Simulation summary

Sn3Zn2O8 (No. 186), neutral vacancy on the Sn sublattice (V_Sn), 26-atom supercell by HSE (remark: doubtful) -> calculated maximum gap around the Fermi energy 1.138 eV
cristobalite-type BPO4 (I-4), Zn substituting for B, 20% Zn by r²SCAN -> net μ_spin per cell 1 Bohr magnetons, highest spin magnetic moment among all atomic sites 0.125 Bohr magnetons
GaIn3Se4 (No. 8), nanosheet, 1-layer slab by PBE+D3(BJ) (remark: doubtful) -> EA 4.41 eV
Au2O3 (No. 43), N substituting for O (N_O) (2-fold site), substituted fraction x = 1/18 by GGA-PBEsol (remark: doubtful) -> highest spin magnetic moment among all atomic sites 0.625 Bohr magnetons
Na2Mg2SbAs (Pmma), (110) surface, 4.5 Å film by GGA-PBEsol -> EA 2.71 eV
Ge3Si (No. 160) by GGA-PBEsol -> cell length a 3.974 Å, c-axis lattice parameter 19.46 Å
C54 TiSi2 (Fddd), (001) surface, 10.6 Å film by PET-OMat-S (machine-learned potential) -> surface energy σ 1.71 J/m^2
A15 OsMo3 (No. 223), Ru substituting for Os (Ru_Os), substituted fraction x = 1/8 by r2SCAN+rVV10 -> DOS within ~0.4 eV of EF 0.912 states/eV per atom
Si7C (No. 215), neutral vacancy on the Si sublattice (V_Si) (next to 1 C), 32-atom supercell by r²SCAN -> largest displacement magnitude among host-lattice atoms 0.404 Å
Hg2MgLi4Ge (No. 160), Pb substituting for Hg (Pb_Hg) (8-fold site), substituted fraction x = 1/8 by PBE+D3(BJ) (remark: doubtful: it includes the strain energy of another functional's geometry) -> substitution energy 0.44 eV
HfGeSi4N8 (Pm) by GFN1-xTB (tight binding) (remark: doubtful: the cell is unstable against strain in DFT) -> G_Hill 32.00 GPa, VRH Young's modulus 87.70 GPa
NbTaC2 (No. 12) by SevenNet-l3i5 (machine-learned potential) -> formation enthalpy -0.58 eV atom⁻¹
NiSi2, (111)-oriented film, thickness ≈ 9 Å, Mo substituted for the outermost Si by LDA -> calculated E_gap 0.00 eV
Al2Hf6CN (No. 12) by GGA-PBEsol -> shortest nearest-neighbor distance 2.223 Å
Na2H8AsPO10 (Pm) by GGA-PBEsol -> mass density 2.433 g/cm³, mean nearest-neighbour distance 1.292 Å, cell length a 5.410 Å, lattice constant b 6.995 Å, c-axis lattice parameter 5.780 Å, angle between the a and c axes of the conventional cell 93.53 °
(10-10) InScN2 surface (No. 166), film 5.6 angstroms in thickness by LDA -> WF 4.68 eV